Within PBEsol ΔSCF on HSE06 geometries, an added Al atom (bonded to 5 O at 1.81 to 2.06 Å; 1.3 Å into the monoclinic HfO2 from the interface) at an O vacancy with 2 Al in place of 2 Hf beside it (charge 0; 1.3 Å into the monoclinic HfO2 from the interface) in a stack of monoclinic HfO2(001) film on an amorphous SiO2 substrate (remark: atoms' shifts narrowly missed their lab check; one small model of the interface) is found to have a core-level Al 2p binding energy (from the valence band maximum of monoclinic HfO2, calibrated to one measured line) of 73.21 eV. Within HSE06 ΔSCF, an added Al atom (bonded to 5 O at 1.80 to 1.94 Å; 1.2 Å into the amorphous InGa3Zn2O8 from the interface) at Al on Ga's site with added H (charge +1; 1.4 Å into the amorphous InGa3Zn2O8 from the interface) in a stack of a-HfO2-coated a-InGa3Zn2O8 (remark: atoms' shifts narrowly missed their lab check; one small model of the interface) is found to have a XPS binding energy of Al 2p from the valence-band edge of amorphous InGa3Zn2O8, with single-line calibration to experiment of 71.84 eV.